Simulation summary

Crystal & Space group & Theory & Remark & Result & measured \\
\hline
CaCl$_2$ & R$\bar{3}$m & the Bethe-Salpeter equation (on r2SCAN's bands) & - & Bethe-Salpeter binding energy E$_b$ of the first singlet exciton 1.486 eV; first bright exciton energy above S$_1$ 0.000 meV; total oscillator strength of the lowest bright exciton 1.03 per nm³; singlet–triplet exchange splitting of the lowest exciton 185.4 meV & - \\
HfSeS & P3m1 & r2SCAN with spin-orbit coupling & - & Rashba parameter at the VBM (r2SCAN) 0.00 eV Å; r2SCAN VBM valley splitting 0.000 meV & - \\
AgNbO$_3$ & Pnma & r2SCAN & - & heat of formation -2.1 eV/atom & - \\
KIn$_2$C$_4$ & P6/mmm & r2SCAN+rVV10 & - & solar absorptivity of a planar surface 53 %; −Re(ε)/Im(ε) at a wavelength of 633 nm 0.00; reflectivity at 633 nm 39 %; light transmittance τ$_v$ of a layer of thickness 10 nm under daylight illumination 37 %; polarization-dependent reflectance difference (633 nm) 21 points; ω$_p$,mid/ω$_p$,max (principal values) 1 & - \\
NaMgSb & Pnma & HSE06+D3 & - & computed smallest direct band-gap energy E$_g$,dir 1.92 eV; mass density 3.84 g/cm3; energy above the lowest-energy combination of other phases -121 meV per atom & - \\
Cs$_2$CdTiSe$_4$ & C2/c & r2SCAN & - & magnetization M 0.0 μB/atom & - \\
KNaSe$_3$ & Cmc2$_1$ & r2SCAN & - & V/N 28 A^3/atom & - \\
zinc-blende GaP & F-43m & r2SCAN & - & largest principal effective mass of holes 0.406 m₀; separation ΔE between the top valence band and the next lower band at the hole band edge 0.00 eV; n-type N$_v$*K* 7.6 & hole mass 0.5 m_e (mean value) \\
BaHgOTe & Cmc2$_1$ & HSE06 & - & computed energy band gap 1.4 eV & - \\
LiCuSnSe$_3$ & Cm & HSE06 & - & magnetization M 0.0 μB/atom & - \\
NaBi$_2$InO$_6$ & P3 & r2SCAN & - & magnetization M 0.0 μB/atom & - \\
inverse perovskite LiSrH$_3$ & - & r2SCAN & - & heat of formation -0.6 eV/atom & - \\
LiHF$_2$ & R$\bar{3}$m & HSE06 & - & computed smallest direct band-gap energy E$_g$,dir 10.51 eV & - \\
KLa4Ti3NbO15 & P-3 & r2SCAN & without LO-TO splitting & highest Γ-point phonon frequency 833 1/cm & - \\
CsGaTeSe & C2/m & r2SCAN+rVV10 & - & magnetization M 0.0 μB/atom & - \\
BaPbSc$_2$O$_5$ & P4mm & r2SCAN & - & V/N 15 A^3/atom & - \\